tetragonal Fe-Co-Ga compound Fe₃Co₄Ga (P4/mmm) was studied in GGA-PBEsol, where its average volume per atom equals 11.1 Å³/atom.
Within HSE, rhombohedral ordered Sc₀.₂In₀.₆Ga₀.₂N (R3m) is found to have a calculated band gap Eg of 1.32 eV.
Within r²SCAN+D3(BJ), tungstenite (tungsten disulfide) (P6₃/mmc) (under biaxial strain of +1.5% in the (0001) plane) is found to have a calculated minimum direct energy gap of 1.699 eV. When unstrained WS2 (P63/mmc) is measured, the smallest direct gap is 1.98 eV (300 K, A exciton transition energy, exciton binding not added).
Fe5Li (P4/mmm) was studied in HSE, where its density of states N(E) averaged over approximately EF ± 0.2 eV equals 0.460 states/eV per atom, its spin polarization ratio near the Fermi energy equals -51.06 % and its maximum local spin moment equals 3.207 μB.
tetragonal BaNiPF (P4/nmm) (under biaxial strain of -0.8% in the (001) plane) was studied in BEEF-vdW, where its density of states N(E) averaged over approximately EF ± 0.2 eV equals 0.434 states/eV per atom, its strain-induced change in total energy equals 0.819 meV/atom and its avg. in-plane stress (+ = tension) equals -0.753 GPa.
Within r²SCAN, chalcopyrite zinc germanium nitride is found to have an electron band mass of 0.18 mₑ.
Ba2Ca2SiGeS8 (Pm) was studied in HSE, where its a equals 6.624 Å, its unit cell dimension b equals 6.737 Å, its lattice constant c equals 8.371 Å, its density ρ equals 3.323 g cm⁻³, its mean distance to the closest neighbouring atom equals 2.387 Å and its β angle of the conventional unit cell equals 107.7 °.
Within GGA-PBEsol, triclinic MnAl₂S₂Se₂ (P1) is found to have a shear modulus (VRH average) of 20.95 GPa, a VRH Young's modulus of 53.43 GPa, a maximum local spin moment of 4.134 μB, a ν_VRH of 0.275, a vL (polycrystal) of 4.401 km s⁻¹ and an aggregate shear-wave velocity VS of 2.452 km s⁻¹.
trigonal Ca₃Cd₂Cu₂As₄ (calcium cadmium copper arsenide) (P-3m1) (constrained to the Ca₃Mg₂Cu₂As₄ lattice) was studied in HLE17, where its calculated minimum direct energy gap equals 0.648 eV.
Within r²SCAN, tetragonal ordered CdSn₀.₅Si₀.₅As₂ (I-42m) (+3.6% axial strain along [100] at fixed cross-section) (remark: without LO-TO splitting) is found to have a top zone-centre optical mode of 370 cm^-1.
Within HSE, cubic Cs₂NaIrCl₆ (cesium sodium iridium chloride) (Fm-3m) is found to have a calculated band gap Eg of 3.07 eV.
Within r²SCAN, LaZnAl2Si (Fmm2) is found to have an a of 5.996 Å, a unit cell dimension b of 6.005 Å, a lattice constant c of 10.76 Å, a density ρ of 4.907 g cm⁻³, a mean distance to the closest neighbouring atom of 2.641 Å and a mean interatomic distance between silicon and its 5 nearest neighbouring atoms of 2.579 Å.
Within r²SCANh, CsKCd2SPo2 (Cm) (+3.6% biaxial strain in the (001) plane, other dimensions held) is found to have a calculated band gap Eg of 1.80 eV.
rhombohedral InSbGeTe₄ (R3m) (under biaxial strain of -2% in the (0001) plane) was studied in rVV10 (remark: without LO-TO splitting), where its top zone-centre optical mode equals 163 cm^-1.
Within HSE, monoclinic iridium pernitride (P2₁/c) is found to have a shortest N–neighbor distance in the first coordination shell of 1.415 Å and a maximum first-shell N–neighbour separation r_max of 1.415 Å.
ScGaN2 (P2/m) (-1.2% biaxial strain in the (100) plane) was studied in LDA, where its calculated band gap Eg equals 1.20 eV.
Within r²SCAN, BaPd2Al3 (P6/mmm) is found to have a formation energy per atom of -0.62 eV per atom.
Within GGA-PBEsol, tetragonal SrCaSF₂ (P4/mmm) (superlattice with a 2 + 2 repeat) is found to have an electron band mass of 0.63 mₑ.
Within r²SCAN, tetragonal Ca₃SnSe₄ (calcium tin selenide) (P4/mmm) (under biaxial strain of -2.4% in the (001) plane) is found to have an average volume per atom of 25.5 Å³/atom.
SrGe3Si (I4mm) was studied in BLYP, where its average volume per atom equals 24.7 Å³/atom.
Within revTPSS, AgLaPtAu (R3m) is found to have a formation energy per atom of -0.53 eV per atom.
Within HSE, hexagonal Sc-Pt-In compound ScPtIn (P-62m) is found to have an average volume per atom of 19.4 Å³/atom.
orthorhombic BaLaAgS₃ (barium lanthanum silver sulfide) (Cmcm) was studied in SevenNet-l3i5 (machine-learned potential) (remark: without LO-TO splitting), where its top zone-centre optical mode equals 259 cm^-1.
Within HSE, orthorhombic V-W-Pt compound VWPt₂ (Cmmm) is found to have a calculated band gap Eg of 0.00 eV.